DFT results

- GaGeI (#63): r²SCAN+SOC valence-band spin splitting 0.00 meV, valence-band spin-splitting coefficient α 0.00 eV Å, conduction-electron spin splitting 0.00 meV, SOC-induced spin-splitting parameter α (conduction band) 0.00 eV Å
- Sr(BF4)F (C2/c): r²SCAN+SOC valence-band spin splitting 0.00 meV, valence-band spin-splitting coefficient α 0.00 eV Å, conduction-electron spin splitting 0.00 meV, SOC-induced spin-splitting parameter α (conduction band) 0.00 eV Å
- CaYCuS3 (#62): r²SCAN+SOC valence-band spin splitting 0.00 meV, valence-band spin-splitting coefficient α 0.00 eV Å, conduction-electron spin splitting 0.00 meV, SOC-induced spin-splitting parameter α (conduction band) 0.00 eV Å
- cesium hexafluoroscandate (#128): r²SCAN+SOC valence-band spin splitting 0.00 meV, valence-band spin-splitting coefficient α 0.00 eV Å, conduction-electron spin splitting 0.00 meV, SOC-induced spin-splitting parameter α (conduction band) 0.00 eV Å
- C6H2Cl3NO2 (P-1): r²SCAN+SOC valence-band spin splitting 0.00 meV, valence-band spin-splitting coefficient α 0.00 eV Å, conduction-electron spin splitting 0.00 meV, SOC-induced spin-splitting parameter α (conduction band) 0.00 eV Å
- CuGaSeS (I212121): r²SCAN+SOC valence-band spin splitting 2 meV, valence-band spin-splitting coefficient α 0.09 eV Å, conduction-electron spin splitting 0.00 meV, SOC-induced spin-splitting parameter α (conduction band) 0.05 eV Å
- Na2Tl3Br5 (#12): r²SCAN+SOC valence-band spin splitting 0.00 meV, valence-band spin-splitting coefficient α 0.00 eV Å, conduction-electron spin splitting 0.00 meV, SOC-induced spin-splitting parameter α (conduction band) 0.00 eV Å
- LuSb2O4I (#123): r²SCAN+SOC valence-band spin splitting 0.00 meV, valence-band spin-splitting coefficient α 0.00 eV Å, conduction-electron spin splitting 0.00 meV, SOC-induced spin-splitting parameter α (conduction band) 0.00 eV Å